First-principles data

Formula & Case & Theory & Remark & Result \\
\hline
bare NiSi (010) substrate (Pnma axes, b < a, c) & surface Ni atom (bonded to 4 Si, and to Cl of the adsorbate; 0.3 Å above the adsorbate-free surface's top heavy atom; one of 2 alike) beside reacted SnCl4 (split into Cl2Sn (on Ni and Si) and 2 × Cl (on Si)), 0.89 nm⁻² coverage & r²SCAN ΔSCF on r²SCAN+rVV10 geometries & its lab check passed, but had no case like this; the thin slab distorts; the surface is metastable, as it has a lower form; its calibration, in a metal, may not carry over; other products may be lower & binding energy of the Ni 2p3/2 photoemission line (zero at the Fermi level, calibrated using one measured line) 852.82 eV \\
bare NiAl(110) & surface Ni atom (bonded to H, 6 Al and 4 Ni; 0.2 Å below the adsorbate-free surface's top heavy atom; one of 2 alike) beside reacted HBr (split into Br (on Al and Ni) and H (on Ni)), coverage 1.08 per nm² & RPBE ΔSCF on r²SCAN+rVV10 geometries & its lab check passed, but had no case like this; other products may be lower & binding energy of the Ni 2p3/2 photoemission line (zero at the Fermi level, calibrated using one measured line) 852.77 eV; ΔEB(Ni 2p3/2) relative to the substrate line -0.11 eV \\
bare (110) face of RuAl & Ni atom (bonded to 4 C, and to Al and 2 Ru of the surface) of intact adsorbed NiCp2, 1.00 nm⁻² coverage & RPBE ΔSCF on r²SCAN+rVV10 geometries & its lab check passed, but had no case like this; partly dissociated, with a bond stretched by over 18%; its calibration, in a metal, may not carry over; less sure for a transition metal in a compound & binding energy of the Ni 2p3/2 photoemission line (zero at the Fermi level, calibrated using one measured line) 852.42 eV \\
clean Ni(111) surface & surface Ni atom (bonded to 12 Ni; 2.0 Å below the surface's top heavy atom; one of 16 alike) & RPBE ΔSCF on r²SCAN+rVV10 geometries & its calibration, in a metal, may not carry over; about the mean of a spin-split line & binding energy of the Ni 2p3/2 photoemission line (zero at the Fermi level, calibrated using one measured line) 852.02 eV \\